monoclinic Ba6Se3TeS2 (C2/m, monoclinic); HSE; energy of formation: -2.2 eV per atom
Ta3TiVN5 (P3m1); MACE-MPA-0 (machine-learned potential); energy of formation: -1.1 eV per atom
hexagonal Mo3Nb2N5 (P-6m2, hexagonal); HSE; calculated band gap: 0.0 eV
rhombohedral BiK3F6 (R3, rhombohedral); GGA-PBEsol; mean electronic relative permittivity: 2.189; long-wavelength refractive index (mean over directions): 1.480; birefringence (extraordinary less ordinary index): -0.016
monoclinic Nb2Ba2O7 (C2/m, monoclinic); SCAN+rVV10; hole mass (harmonic mean over directions): 2.562 m_e
trigonal In2BP2Sb (P3m1, trigonal); r²SCAN (remark: doubtful); density of states within about 0.2 eV of the Fermi level: 0.170 states/eV per atom
orthorhombic AlGa2NP2 (Imm2, orthorhombic); GGA-PBEsol; energy of formation: -0.5 eV per atom
monoclinic IrCoNb10 (C2/m, monoclinic); MACE-MPA-0 (machine-learned potential) (remark: doubtful: the cell and its end members may not have kept one structure); energy of mixing from Nb5Ir and Nb5Co in the Cmmm structure: -7.050 meV/atom
orthorhombic CrVB (Ima2, orthorhombic); PET-OMat-S (machine-learned potential); highest zone-centre vibration of the computed cell: 619.9 cm⁻¹
Au2SiS3 (Cc); PET-MAD-S 1.6 (machine-learned potential); bulk modulus: 20 GPa
monoclinic AlScYN3 (C2/m, monoclinic); GGA-PBEsol (remark: doubtful: the gap is so narrow that the bands may be inverted); mean electron mass: 0.27 electron masses
orthorhombic Al3GaN3P (Amm2, orthorhombic); HISS; longitudinal speed of sound in a polycrystal: 9.006 km/s; transverse speed of sound in a polycrystal: 5.160 km/s; elastic Debye temperature: 734.2 K
BAlN2 (R3m); GGA-PBEsol; elastic Debye temperature: 1081 K
Sn5SiN8 (Pm); r²SCAN; mean distance from Si to its 4 nearest neighbours: 1.811 Å; mean distance from Sn to its 4 nearest neighbours: 2.034 Å
Ta2VMo2 (R-3m); HSE; calculated band gap: 0.0 eV
tetragonal AlAuSiSe4 (I-4, tetragonal); r²SCAN; mean electron mass: 0.19 electron masses
TaWCN (P-6m2); r²SCAN; calculated band gap: 0.0 eV
tetragonal CuH2N (P-421m, tetragonal); rVV10; lowest optical phonon at the zone centre (negative if imaginary): -313.7 cm⁻¹
rhombohedral SnLa2PbO6 (R3, rhombohedral); GGA-PBEsol; volume: 16 Å³ per atom
rhombohedral ordered Sc0.6In0.4N (R-3m, rhombohedral); r2SCAN0; calculated band gap: 3.3 eV
cubic CdScLaMg (F-43m, cubic), ε_[100] = +1%, uniaxial; GGA-PBEsol; density of states within about 0.2 eV of the Fermi level: 1.221 states/eV per atom; mean Fermi velocity: 2.437 10⁵ m/s; energy relative to the unstrained cell: 0.395 meV/atom; uniaxial stress, positive in tension: 0.515 GPa
MgPtSn (F-43m); GGA-PBEsol; elastic constant C44: 35.78 GPa; Poisson's ratio (Hill average): 0.347; longitudinal speed of sound in a polycrystal: 4.036 km/s; transverse speed of sound in a polycrystal: 1.951 km/s; elastic Debye temperature: 238.1 K
Ba6SnGeO2 (Fm-3m); DFT-LDA; shear modulus (Hill average): 29.15 GPa; Young's modulus (Hill average): 72.35 GPa; highest zone-centre vibration of the computed cell: 329.4 cm⁻¹; Poisson's ratio (Hill average): 0.241; longitudinal speed of sound in a polycrystal: 3.834 km/s; transverse speed of sound in a polycrystal: 2.239 km/s
tetragonal Tl2HSCl (P4mm, tetragonal); GGA-PBEsol; hole mass (harmonic mean over directions): 0.283 m_e
trigonal WVCN (P3m1, trigonal), ε_[11-20] = +1.6%, uniaxial; DFT-LDA; density of states within about 0.2 eV of the Fermi level: 0.240 states/eV per atom; mean Fermi velocity: 2.658 10⁵ m/s
monoclinic Rb2GeF2Cl4 (C2/m, monoclinic); HSE (remark: without LO-TO splitting); top optical phonon: 602 cm⁻¹
MgCu2-type Co2La; RPA@PBEsol (remark: doubtful: it includes the strain energy of another functional's geometry); energy of formation: 0.1 eV per atom
cubic Ca3PBr3 (Pm-3m, cubic), uniaxially strained by -1.5% along [001], zero transverse strain; HSE; calculated band gap: 2.5 eV
MgAl2O4 (Cmcm); r²SCAN; lowest optical phonon at the zone centre (negative if imaginary): 117.7 cm⁻¹; mean electronic relative permittivity: 3.088; long-wavelength refractive index (mean over directions): 1.757 [observed: MgAl2O4 (Fd-3m): electronic permittivity = 3 (square of refractive index); MgAl2O4 (spinel, Fd-3m): refractive index = 1.719 (ceramic, at 546 nm)]
ZrMnCoGe (F-43m); r²SCAN (remark: without LO-TO splitting); top optical phonon: 259 cm⁻¹
LaRhPoO6 (P312); MGGAC; mean electron mass: 1.27 electron masses
monoclinic H2SO4 (C2/c, monoclinic), at 3 gigapascals; HSE06+D3(BJ); lowest optical phonon at the zone centre (negative if imaginary): 56.68 cm⁻¹